Formula, Space group, Case, Functional, Remark, Result, lab value
TiSiN₂O(010) slab, Cc, film 8.7 angstroms in thickness, HSE06, -, conduction band minimum below the vacuum level 2.90 eV, -
ordered ZnS₀.₈Te₀.₂, I-4m2, -, Stillinger-Weber (force field), without LO-TO splitting, maximum zone-center phonon frequency (no LO-TO splitting) 457 cm-1, -
NiPdGe₂(100) slab, Pmn2₁, film 5.4 angstroms in thickness, PW91, doubtful: it includes the strain energy of another functional's geometry, specific surface energy 1.20 J m⁻², -
RhZn₅Ti₂, I4/mmm, -, PET-OMAD-S (machine-learned potential), doubtful: the cell and its end members may not have kept one structure, excess enthalpy over a mechanical mixture of Pm-3m TiRh₃ and Pm-3m TiZn₃ 18.08 meV per atom, -
BiSbSe2Te, C2/m, -, PBE+D3(BJ), -, ΔHf -0.25 eV per atom, -
Ba4I5Cl3, Pm, -, LDA, doubtful: the cell and its end members may not have kept one structure, excess enthalpy over a mechanical mixture of Pnma BaCl₂ and Pnma BaI₂ 5.458 meV per atom, -
NiAs-type platinum monobismuthide, -, "bismuth-site tin, dopant: Sn, 12.5%", PBEsol, -, density of states N(E) averaged over approximately EF ± 0.4 eV 0.447 states/eV per atom, -
ordered ZnS₀.₇₅Te₀.₂₅, P3m1, -, PET-OMat-S (machine-learned potential), -, frequency of the lowest Γ-point optical mode (negative values denote imaginary frequencies) 41.38 cm-1, -
zirconium pentatelluride (ZrTe₅), -, 2D slab, PBE, "doubtful: the k-points may have missed a band edge, or a crossing of bands", IP 4.52 eV, -
wurtzite MgTe, P63mc, "Bi substituting for Te, under -0.5% of biaxial strain in the (0001) plane, 1 in 18", SCAN, -, theoretical width of the largest electronic gap close to EF 2.146 eV; theoretical highest occupied to lowest unoccupied eigenvalue gap 0.000 eV, "undoped MgTe (β, wurtzite, P63mc): band gap 3.49 eV (direct)"
zinc germanium nitride (ZnGeN₂), R3m, "nitrogen-site sulfur (next to 3 Ge and 1 Zn), substituted fraction x = 1/14", PBE+D3, doubtful: it includes the strain energy of another functional's geometry, substitutional energy 0.94 eV, -
lithium niobate (LiNbO₃), C2/c, "(001) face, film 14.7 angstroms in thickness", PBEsol, -, IP 6.24 eV, -
hcp lead(0001) slab, P6₃/mmc, film 14.6 angstroms in thickness, PBEsol, -, density of states N(E) averaged over approximately EF ± 0.2 eV 0.687 states/eV per atom, -
ordered CdZnSi₀.₅Ge₀.₅S₄, C2/m, -, PET-MAD-S 1.6+D3(BJ) (machine-learned potential), -, ΔHf -0.67 eV per atom, -
HfTi₂CN₂, Imm2, -, PET-OMat-S (machine-learned potential), without LO-TO splitting, maximum zone-center phonon frequency (no LO-TO splitting) 659 cm-1, -
antifluorite sodium oxide(111) slab, -, film 19.2 angstroms in thickness, r²SCAN, -, IP 3.16 eV, -